{"compound": "free-standing (010) slab of polar orthorhombic (Pca21) HfO₂ with 8 cation layers", "system": "polar axis c, bare", "method": "one-shot HSE06 on r2SCAN+rVV10 orbitals and geometries", "remark": "not checked against measurements", "surface energy γ (mean of both faces) [J m-2]": 1.9, "total energy relative to the bulk m-phase (P21/c) [meV per cation]": 468.9, "polymorph energy of the bulk from which the slab was cut, measured from the monoclinic (P21/c) bulk [meV per cation]": 71.9}
{"compound": "unsupported (2̄01) thin film of β-phase (C2/m) Ga₂O₃ with a thickness of 8 cation layers", "system": "indexed on a 12.2 × 3.0 × 5.8 Å cell, bare", "method": "r2SCAN on r2SCAN+rVV10 geometries", "remark": "not checked against measurements", "surface energy γ (mean of both faces) [J m-2]": 1.1, "energy relative to the bulk β (C2/m) phase [meV per cation]": 189.8, "unsigned vacuum potential jump ΔV_vac between opposite faces [eV]": 0.00}
{"compound": "Pd2Si", "space_group": "P-62m", "system": "(10-10) surface, outer planes as cut: Si/Pd/Pd/Si at depths of 0.0/0.3/1.5/1.9 Å", "method": "RPBE//rev-vdW-DF2", "remark": "not checked against measurements", "surface energy γ (at mid-range chemical potentials) [J m-2]": 1.7}
{"compound": "free-standing α-Al₂O₃(0001) slab (corundum, R3̄c) with 5 cation layers", "system": "indexed on a 4.8 × 4.8 × 13.0 Å cell, bare", "method": "r2SCAN on r2SCAN+rVV10 geometries", "remark": "not checked against measurements", "surface energy γ (mean of both faces) [J m-2]": 1.9, "energy relative to the bulk α (corundum, R-3c) phase [meV per cation]": 469.0, "unsigned vacuum potential jump ΔV_vac between opposite faces [eV]": 0.01}